Simulation summary

| crystal | space group | system | method | remark | ΔH_f [eV per atom] |
|---|---|---|---|---|---|
| NiAs-type SnCu | P63/mmc | - | PBEsol | - | -0.07 |
| Nb₃TaTiMo₂ | R3m | superlattice with 1/1 periodicity | LDA | doubtful: it includes the strain energy of another functional's geometry | -0.06 |
| HfTiC | R3m | superlattice with 1/1 periodicity | PET-OMAD-S (machine-learned potential) | - | -0.68 |
| Ti₆HfAl | P6̄m2 | superlattice with 1/1 periodicity | HSE06 | doubtful: it includes the strain energy of another functional's geometry | -0.06 |
| ZrSeHI | - | nanosheet | r2SCAN+D3(BJ) | - | -1.16 |
| Nb2SeS | Pmm2 | 2 + 2 superlattice | PBEsol | - | -0.87 |
| ordered Zr₀.₅Ti₀.₅S | Pmma | superlattice with 1/1 periodicity | r2SCAN | - | -1.65 |
| CrGeO₂ | R3̄m | - | r2SCAN | - | -1.71 |